Calculated properties

| Crystal | Case | Theory | Remark | Result |
|---|---|---|---|---|
| InGaZnO₄ in a low-density amorphous state at 4.75 g/cm³ | O atom (of a hydroxyl; neighbours Ga at 1.97 Å (which has 4 O), In at 2.24 Å (5 O), Zn at 2.31 Å (5 O); H at 0.966 Å; 0.97 Å from the defect) at interstitial H (charge +1; as a hydroxyl; nearest metals Ga at 2.4 Å, In at 2.6 Å, Zn at 2.8 Å, Ga at 3.2 Å and Zn at 3.3 Å), spectrum broadened by 1 eV, photon energies calibrated using the experimental ZnO peak | LAK with a full core hole on r²SCAN geometries | not checked against measurements; a learned potential made the glass | O K-edge absorption cross section at the 1st of 4 peaks 1.18 Mb; O K-edge absorption cross section at the 2nd of 4 peaks 0.90 Mb; maximum cross-section of the 3rd of 4 peaks in the O K-edge absorption spectrum 0.95 Mb; absolute height of the 4th of 4 oxygen K-edge XAS peaks 0.39 Mb |
| gaseous ScI⁻ | anion of: scandium monoiodide | ωB97M-V//ωB97X-D3(BJ) | - | multiplicity of the electronic ground state 2 |